formula; space group; theory; density of states within about 0.2 eV of the Fermi level [states/eV per atom]
BiLuO3; I4/mcm; PBE; 0.157